First-principles data

| Crystal | Space group | Functional | Remark | Energy of mixing from TiPtO4 and TiPtS4 in the I41md structure [meV/atom] |
|---|---|---|---|---|
| Pt2Ti2S5O3 | Cm | r²SCAN | doubtful: the cell and its end members may not have kept one structure | -10.05 |